Task: estimate the mBEEF result for a 2D sheet of mercury dibromide (space group P-3m1) (2 layers).
Answer: electron affinity 5.17 eV

Task: estimate the PBEsol result for Mn3Fe5 (11-20) (space group R-3m) (6.1 Å film) (remark: doubtful).
Answer: work function 4.21 eV